Simulation summary

According to r2SCAN meta-GGA, the (11-22) surface of hexagonal B2Hf has a work function Φ of 3.9 eV. As measured, B2Hf (P6/mmm) has a work function of 3.54 eV (extrapolated to 0 K from linear high-temperature dependence). At the r2SCAN meta-GGA level, the (100) surface of SrOs3RhB4 (P-1) shows a work function Φ of 4.9 eV. According to r2SCAN meta-GGA, the (111) surface of B2IrTa2 (P4/mbm) has a work function Φ of 4.5 eV. At the r2SCAN meta-GGA level, the (102) surface of Fe2Pd (I4/mmm) shows a work function Φ of 4.4 eV. According to r2SCAN meta-GGA, the (110) surface of TiW (Cmmm) has a work function Φ of 4.3 eV. At the r2SCAN meta-GGA level, the (01-18) surface of B4OSc2Ti (R-3m) shows a work function Φ of 3.5 eV. According to r2SCAN meta-GGA, the (100) surface of CoNi (Pmma) has a work function Φ of 5.0 eV. According to r2SCAN meta-GGA, the (01-12) surface of IrPtSb3 (R-3) has a work function Φ of 4.7 eV. According to r2SCAN+rVV10, the (01-12) surface of Mo2Ti (P-3m1) has a work function Φ of 4.1 eV. At the r2SCAN meta-GGA level, the (010) surface of Hf2TaPt6 (Cmcm) shows a work function Φ of 4.6 eV. According to r2SCAN+rVV10, the (10-3) surface of Bi3In4 (P21/m) has a work function Φ of 4.2 eV. At the r2SCAN meta-GGA level, the (001) surface of AsSc4Se4 (I4/m) shows a work function Φ of 3.8 eV. At the r2SCAN meta-GGA level, the (10-10) surface of PdCu5Zn6 (P-3m1) shows a work function Φ of 4.5 eV. At the r2SCAN+rVV10 level, the (210) surface of BaO3Ta (Pm-3m) shows a work function Φ of 2.2 eV. According to r2SCAN meta-GGA, the (121) surface of B4Ta3 (Immm) has a work function Φ of 4.4 eV. According to r2SCAN meta-GGA, the (10-10) surface of Sc2WB6 (P6/mmm) has a work function Φ of 4.0 eV. According to r2SCAN meta-GGA, the (110) surface of Ag5Al2Ni (P4/mmm) (without spin polarization) has a work function Φ of 4.4 eV. According to r2SCAN+D4, the (0001) surface of NbP4Si2 (R3m) has a work function Φ of 5.6 eV. At the DFT (PBEsol) level, the (100) surface of CaIrSi2P (I4mm) shows a work function Φ of 4.2 eV. At the r2SCAN meta-GGA level, the (001) surface of Sn4Th (P4/mmm) shows a work function Φ of 4.5 eV. At the DFT (PBEsol) level, the (001) surface of Cd2Zr (I4/mmm) shows a work function Φ of 3.8 eV. According to r2SCAN meta-GGA, the (100) surface of NaCl-type CHf has a work function Φ of 4.2 eV. As measured, it has a work function of 3.26 eV (single crystal, (100) face, cold field emission tip, from FN slope and energy distribution, field emission FN plot). According to r2SCAN meta-GGA, the (112) surface of BCoW (Pnma) (without spin polarization) has a work function Φ of 4.9 eV. According to r2SCAN meta-GGA, the (131) surface of CoNiPt (Cmcm) has a work function Φ of 5.0 eV. At the r2SCAN meta-GGA level, the (0001) surface of Lu6O12Tc (R-3) shows a work function Φ of 4.8 eV. At the r2SCAN meta-GGA level, the (111) surface of CaPb5 (Cmmm) shows a work function Φ of 3.6 eV. According to r2SCAN meta-GGA, the (103) surface of CaCo2Fe2 (I4/mmm) has a work function Φ of 3.7 eV. According to r2SCAN meta-GGA, the (130) surface of N4SiTi6 (Cmcm) has a work function Φ of 3.5 eV. According to r2SCAN meta-GGA, the (312) surface of Mg3Mo3N10W2 (Cmcm) has a work function Φ of 5.0 eV. At the r2SCAN meta-GGA level, the (22-43) surface of TcZr8 (R-3) shows a work function Φ of 3.3 eV. According to r2SCAN meta-GGA, the (100) surface of Nb2Ta13 (P42/mnm) has a work function Φ of 3.9 eV. According to r2SCAN meta-GGA, the (010) surface of Mo2Pt (Cmcm) has a work function Φ of 4.4 eV.